Calculated properties

Crystal  Symmetry  Theory  Formation energy [eV per atom]
ZnAl  R-3m  r2SCAN meta-GGA  0.03
Mg2Tc(BF4)6  P-1  r²SCAN+rVV10  -3.09
Ba₈Hf₃O₂₄Ta₄  I4/mmm  r2SCAN meta-GGA  -3.42
AsBrMg₂  R3̄m  r2SCAN meta-GGA  -1.03
TiV9O25  P-1  HSE06 hybrid DFT  -2.35
LiC₃₂O₄N₂H₃₃  P1  r²SCAN+D4  -0.14
Cd₄SeTe₃  I4̄2m  r2SCAN meta-GGA  -0.61
Tl11CuPa4F32  Cm  PBE0  -2.95
Ni₁₁PtTi₄  C2/m  r2SCAN meta-GGA  -0.51
N₁₂Na₃Ta₇  C2/m  r2SCAN meta-GGA  -1.11
Ag₂Ge₁₃O₂₄  P2/m  r2SCAN meta-GGA  -1.65
Ca3USi2O10  C2/m  HSE06 hybrid DFT  -3.21
CsLa₂PS₂  P6₃/mmc  r²SCAN+rVV10  -2.07
Zr3PS4  R-3m  r2SCAN meta-GGA  -1.61
CaGe₂S₂  P3̄m1  r2SCAN meta-GGA  -1.09
C₃N₆Nb₇  P3̄1m  r2SCAN meta-GGA  -0.87